bare C54-TiSi2(001), Si atom (bonded to 2 Si and 2 Ti of the surface) of reacted SiCl2 (split into Si (on Si and Ti) and 2 × Cl (on Ti)), coverage 0.64 per nm² by RPBE ΔSCF on r2SCAN+rVV10 geometries (remark: not checked against measurements; the thin slab distorts; the surface is metastable, as it has a lower form; other products may be lower) → Si 2p3/2 BE shift from Si with 2 bonded Cl neighbors in SiCl₂ vapor (WF of the adsorbate-free surface added) -7.07 eV
LaCl₃ (101̄0) surface, reaction La(HCOO)2* + Cl* → La vacancy + LaCl(HCOO)2(g) at a top La atom (originally bonded to 8 Cl), 1.96 nm² supercell by RPBE//r2SCAN+rVV10 (remark: not checked against measurements) → etch product desorption energy 2.10 eV
the reaction Si2Cl6* → SiCl2SiCl3* + Cl* on Co/Si-terminated CoSi(100) precovered with 2.6 acac per nm², 1.56 nm² cell, acac: acetylacetonate by harmonic transition-state theory on RPBE//rev-vdW-DF2 (remark: getting through the layer probably has a higher barrier; may be too fast, as any rise to the separated fragments isn't counted; the reactant is unbound in this method, so this means little) → log10(k_1/s⁻¹), forward step, T = 200 °C -11.8, log10(k_1/s⁻¹), forward step, T = 300 °C -7.7, log10(k_1/s⁻¹), forward step, T = 400 °C -4.9
cubic calcium fluoride, Sn interstitial migration, path: the lowest for long-range travel, charge +2 by DFT (PBEsol) (remark: depends on the cell's size; not checked against measurements) → activation energy for migration 2.50 eV
amorphous indium gallium zinc oxide with an atomic ratio of In:Ga:Zn = 3:1:1, O atom (bonded to 3 In and 1 Ga; 3.45 Å from the defect) at an O vacancy holding one H (charge +1; as H on metal; the missing O was bonded to 2 In, 1 Ga and 1 Zn; nearest metals Ga at 1.7 Å, In at 2.2 Å, In at 2.3 Å, Zn at 2.7 Å and Ga at 3.2 Å) by r2SCAN meta-GGA (remark: not checked against measurements; a learned potential made the glass; includes a lasting rearrangement of the glass; without the cell's charged background, about 0.2 eV higher per unit of positive charge; with the core hole its sign may differ) → initial-state O 1s core-level binding energy shift relative to the O average in the defect-free film 0.51 eV, O 1s binding energy shift in the initial-state approximation, relative to the same atom without the defect 0.00 eV
low-cristobalite SiO₂(101) (single-silanol coverage: 4.9 nm⁻²), loss peak (mostly the bend of OH bonded to Si) in the infrared difference spectrum (after less before, reacting groups only, field normal to the surface, 20 cm-1 line width) of the step Si-O-H* + HfCl4 → Si-O-HfCl3* + HCl (earlier: SiCl4 binds at O-H and loses Cl as HCl, then H2O replaces the grafted group's Cl with OH, releasing HCl (three times)), 1.6 nm² surface cell by r2SCAN+rVV10 (remark: such values missed their lab check in r2SCAN+rVV10; the product may have lower forms) → ν̃_harm 1236 cm-1
clean (0001) surface of ruthenium, C atom (bonded to O and 3 C; one of 4 alike) of intact adsorbed Hf(OtBu)4, coverage = 0.63/nm2 by r2SCAN ΔSCF on r2SCAN+rVV10 geometries (remark: its lab check passed, but had no case like this) → E_B(C 1s) (E_F = 0, calibrated to one experimental line) 286.51 eV
magnesium oxide, C replacing O (CO), total magnetization (μB): 1 for q = +3, 2 for q = +2, metastable minimum for q = +3 by HSE06 hybrid DFT (remark: it has rearranged away from the named sites; one charge is never the lowest (negative U); such energies were too low in their lab check) → vertical emission energy for radiative electron capture at charge state +3 2.77 eV, vertical absorption energy for exciting a valence band electron to the defect at charge +3 3.77 eV
amorphous indium gallium zinc oxide with an atomic ratio of In:Ga:Zn = 2:1:2, O atom (bonded to 2 In and 2 Ga; 2.79 Å from the defect) at an O vacancy holding one H (charge +1; as H on metal; the missing O was bonded to 2 In and 1 Zn; nearest metals In at 2.1 Å, Zn at 2.5 Å, Zn at 2.6 Å, In at 2.7 Å and Zn at 3.2 Å) by r2SCAN meta-GGA (remark: such values missed their lab check; a learned potential made the glass) → C_Q(¹⁷O) 2.90 MHz, EFG tensor asymmetry 0.17
gold adatom on tantalum (100) by transition-state theory on RPBE with r2SCAN+rVV10's prefactor (remark: the same calculation in r2SCAN+rVV10 missed its lab check on barriers) → site-to-site jump frequency per path along the easiest direction at 25 °C 190000 s⁻¹, site-to-site jump frequency per path along the easiest direction at 100 °C 4.5e+06 s⁻¹, site-to-site jump frequency per path along the easiest direction at 250 °C 1.7e+08 s⁻¹, site-to-site jump frequency per path along the easiest direction at 400 °C 1.2e+09 s⁻¹
a-InGaO (In:Ga = 3:1), In atom (bonded to 6 O; to 5 O without the defect; 3.18 Å from the defect) at interstitial H (charge -1; as H on metal; nearest metals In at 1.9 Å, In at 1.9 Å, In at 2.4 Å, In at 3.1 Å and In at 3.2 Å) by LAK on r2SCAN geometries (remark: such values missed their lab check, which had only other elements; a learned potential made the glass; usually not the lowest form at this charge) → indium-115 quadrupolar coupling C_Q -263 MHz
hafnon (hafnium silicate), Sb replacing Hf (SbHf), N↑ − N↓ equivalent to 1 μB at q = -2 and 0 μB at q = -3 by HSE06 hybrid DFT (remark: one charge is never the lowest (negative U); a lower electronic state was found; such values missed their lab check) → energy released on relaxing charge state -2 from the equilibrium geometry of charge state -3 to its own 2.62 eV, energy released on relaxing charge state -3 from the equilibrium geometry of charge state -2 to its own 1.60 eV
Sc,P-codoped polar orthorhombic Hf₀.₅Zr₀.₅O₂ (Pca2₁) with 6.25% Sc and 6.25% P on the cation sites, mechanically free, single Hf₁₄Zr₁₄Sc₂P₂O₆₄ SQS, monodomain, long axis as 1, polarization as 3, sign of P taken from the fluorite reference by r2SCAN+rVV10 (remark: not checked against measurements; uncertain, as one strain is very soft; linear only in small strains) → d31 -0.9 pm/V, d32 -3.9 pm/V, d15 5.3 pm/V, d24 10.3 pm/V
ZrSiO4 (I41/amd), P on Si's site next to P on Si's site, in its lowest form at each charge by r2SCAN meta-GGA (remark: the pair may not be bound; not checked against measurements) → (2+/0) charge transition level above the VBM 4.54 eV, pressure coefficient of ε(+2/0) − E_V 18 meV/GPa, d(E_C − E_T)/dp, +2/0 level 9 meV/GPa
step in which adsorbed CCCHO and adsorbed O react to give adsorbed CCCO and adsorbed OH on Rh(100) by rev-vdW-DF2 → C-H bond length in the transition state (breaking bond) 1.39 Å, d_TS(H-O), forming bond 1.19 Å, modulus of the imaginary harmonic frequency of the transition structure on a rigid slab 1287 cm-1, net QTAIM charge on the adsorbate in the transition state -1.04 e, zero-point energy correction to the forward activation energy -0.15 eV
a Si dangling bond (backed by two Si and one O) with added SH near the interface of Al2O3 on Si(001), 0.6 Å into the Si from interface 2, the lower (001) face of Si against Al2O3 by r2SCAN meta-GGA (remark: one site in one model; the site was built around H, so may be tight; a lower structure may be missing; the passivant also bonds to other atoms; not checked against measurements) → SH-radical binding energy (bound if >0), q = 0 before and after binding 3.54 eV, E_b(SH) relative to the isolated SH radical, E_b > 0 if bound, E_F = E_V of Si 3.54 eV, energy released on binding a free SH radical, Fermi level at the middle of the Si band gap 3.44 eV, binding energy (positive if bound) relative to a free SH radical, Fermi level at the CBM of Si 3.07 eV
germanium, Co substitutional (CoGe), at the measured lattice, charge -1, spin 1, about C3v symmetry, nucleus: Ge with 1 Co at 2.36 Å and 3 Ge at 2.43 to 2.47 Å, 2.36 Å from the atom with the most spin, mean of 3 alike by PBEsol on HSE06 geometries (remark: a mean over unlike nuclei or directions; sensitive to the k-mesh) → N↑ − N↓ in the atom's Voronoi cell 0.054 electrons
amorphous-phase MgSiO₃, one H2O molecule, at one cell's bottleneck, in a ring of 2 Mg, 5 Si and 7 O atoms, centred 1.75 Å from the nearest atom of the undisturbed glass, closest contact H to O 1.85 Å, at the transition state by r2SCAN+rVV10 (remark: a learned potential made the glass; for the intact gas, which may also react with the glass; one of the path's saddles is unconfirmed, so the barrier may be too low; a lower path may be missing) → 7th highest guest harmonic frequency in the frozen-host approximation 310 cm-1, 8th highest guest harmonic frequency in the frozen-host approximation 250 cm-1
O-atom transfer Pt(CH₃)₂(CO)(g) + N₂O(g) → PtO(CH₃)₂(CO)(g) + N₂(g) by ωB97M-V//ωB97X-D3(BJ) (remark: this method missed its lab check on activation energies; a lower saddle may exist; a far lower saddle may exist) → enthalpy barrier at 298 K with respect to the free reactants on the singlet potential energy surface 136.2 kJ/mol
fluorinated (1̄11) surface of monoclinic HfO₂ with 18.3 fluorine atoms per square nanometer, one impact of a neutral 35 eV Ar atom, normal incidence, aimed 0.1 Å from the highest atom (F), path passing 0.08 Å from F 1.8 Å above the top and 0.69 Å from Hf at the top, slab at 0 K by PBEsol on r2SCAN geometries (remark: not checked against measurements; one trajectory, not a mean) → net energy change of the relaxed slab plus any departed species at rest, relative to the pristine slab and the free projectile 8.38 eV
atomic Cl adsorbed on Al-terminated Al3Ti(110) precovered with 8.6 C per nm², 1.4 nm² cell by rev-vdW-DF2 (remark: this method missed its lab check on clean surfaces; the surface itself rearranges; the layer rearranges into a lower form than its reference; may include a further rebuilding of the surface) → adsorption energy (negative values indicate binding) -4.54 eV, adsorption energy difference from the bare surface (positive if weaker) -0.84 eV
reaction Ni(tmeda)Cl2* → NiCl2* + tmeda* on Al/Ni-terminated NiAl(110) precovered with 5.5 C2H5 per nm², 1.64 nm² cell, tmeda: tetramethylethylenediamine by r2SCAN+rVV10//rev-vdW-DF2 (remark: the same calculation in rev-vdW-DF2 missed its lab check on clean surfaces' barriers; the layer has a lower arrangement that the search missed; the search may have missed a lower arrangement of the layer; DFT didn't follow the whole path; may be bound too weakly, as this method favours another spin) → activation barrier relative to the adsorbed reactant 0.76 eV
amorphous indium gallium zinc oxide with an atomic ratio of In:Ga:Zn = 5:1:6, O atom (neighbours Zn at 1.95 Å (which has 4 O), Zn at 2.01 Å (5 O), Zn at 2.04 Å (4 O), Zn at 2.07 Å (4 O)), melt-quench model no. 5, without defects, 1 eV smearing, energy calibration from the experimental ZnO peak position by r2SCAN with a full core hole (remark: not checked against measurements; a learned potential made the glass) → peak absorption cross section at the oxygen K edge (1st peak out of 2) 1.19 Mb, σ_abs at O K-edge peak 2 of 2 0.31 Mb
Si(100)-(2×1), with one Br on each dimer atom, after replacing 3.4 Br per nm² by F, removal of one surface atom as SiF2(g), 1.18 nm² cell by rev-vdW-DF2//r2SCAN+rVV10 (remark: not checked against measurements; an upper bound) → energy cost of removal at the easiest site found, with any ligands abstracted from the surface 4.15 eV